Simulation summary

We ran r²SCAN on cubic BiMn<sub>6</sub>O<sub>8</sub> (Fm-3m, No. 225) and found that its ΔH<sub>f</sub> is -1.59 eV atom⁻¹.

When triclinic Cr<sub>2</sub>FO<sub>3</sub> (P1, No. 1) is calculated with r²SCAN+U, the total magnetic moment per atom is 0.83 Bohr magnetons per atom.

We ran GGA-PBE on orthorhombic Si<sub>6</sub>Ti<sub>2</sub>V (C222, No. 21) and found that its total magnetic moment per atom is 0.00 Bohr magnetons per atom.

When rhombohedral InNaTe<sub>4</sub>Zn<sub>2</sub> (R-3m, No. 166) is calculated with r²SCAN, the total magnetic moment per atom is 0.00 Bohr magnetons per atom.

When tetragonal FIPb (I4/mmm, No. 139) is calculated with r²SCAN+rVV10, the total magnetic moment per atom is 0.00 Bohr magnetons per atom.

We ran r²SCAN on cubic AlFe<sub>3</sub>Ir<sub>4</sub> (Im-3m, No. 229) and found that its total magnetic moment per atom is 0.00 Bohr magnetons per atom.

We ran r²SCAN on trigonal B<sub>2</sub>Be<sub>2</sub>ScW (P-3m1, No. 164) and found that its total magnetic moment per atom is 0.00 Bohr magnetons per atom.

We ran r²SCAN on monoclinic In<sub>9</sub>Zn (C2/m, No. 12) (spin polarization neglected) and found that its mean atomic volume is 25.2 A^3/atom.

We ran r²SCAN on orthorhombic CsCuNpS<sub>3</sub> (Cmcm, No. 63) and found that its mass density is 5.52 g/cc and its cohesive energy E<sub>c</sub> is 4.53 eV atom⁻¹.

We ran HSE on cubic Br<sub>6</sub>PdTl<sub>2</sub> (Fm-3m, No. 225) and found that its calculated E<sub>g</sub> is 1.17 eV.

We ran r²SCAN on orthorhombic As<sub>8</sub>Cs<sub>4</sub>Fe<sub>3</sub>Mn<sub>5</sub> (C222, No. 21) and found that its mean atomic volume is 25.8 A^3/atom.

When Ba2RuO3(BO3) (P4bm) (double counting: following, kelvin: 600) is calculated with PBEsol+DMFT at 600 K, the magnetic-ion contribution to the states at the poorer edge of the DMFT gap (0 if there is no gap or a wide band sets it) is 0.0 %.